rhombohedral V3HfO6 (R-3, rhombohedral) / PBEsol+DMFT / calculated energy band gap 0.54 eV
cubic CoHfLiGe (F-43m, cubic), on the lattice of LiHfIrGe / MACE-MPA-0 (machine-learned potential) / Hill-averaged shear modulus G_H 46.31 GPa / Hill-averaged Young's modulus 113.5 GPa / single-crystal elastic constant C11 99.26 GPa / single-crystal elastic constant C12 53.59 GPa / single-crystal elastic constant C44 74.09 GPa / VRH Poisson's ratio 0.225
Ti4Ir2Si3Ge (Amm2) / PBEsol / N(E) within ~0.2 eV of E_F 0.540 states/eV per atom
trigonal Nb4Si2BC (P312, trigonal) / PBEsol / ΔE_f -0.64 eV per atom
Zr3Sn3Ta2N2 (Fmmm) / r2SCAN / ΔE_f -0.16 eV per atom
CaHF (P4222) / HSE06 / volume per atom 13.5 Å^3/atom
Cu3AsS3Se (Cm) / WC / N(E) within ~0.4 eV of E_F 0.271 states/eV per atom
tetragonal WTiRb2N4 (I-4, tetragonal) / PBEsol0+SOC (remark: without LO-TO splitting) / ω_max(Γ) 1109 cm^-1
cubic ZnRh7 (Fm-3m, cubic) / r2SCAN / volume per atom 13.7 Å^3/atom
rhombohedral ZnCaSeTe (R3m, rhombohedral) / PET-MAD-S 1.6 (machine-learned potential) / volume per atom 31.8 Å^3/atom
α-tetrathiafulvalene (C6H4S4) (P2_1/c, monoclinic), +1% biaxial strain in the (001) plane / r2SCAN+D4 / hole effective mass (harmonic mean over directions) 2.270 mₑ / total energy per atom referenced to zero strain 0.178 meV per atom / mean in-plane stress σ_∥ (positive = tensile) 0.202 GPa
Ca2Nb2SnGe (Cmcm), -0.5% uniaxial strain along [010] / PBEsol / N(E) within ~0.4 eV of E_F 0.631 states/eV per atom / total energy per atom referenced to zero strain 0.148 meV per atom / tension-positive uniaxial stress -0.437 GPa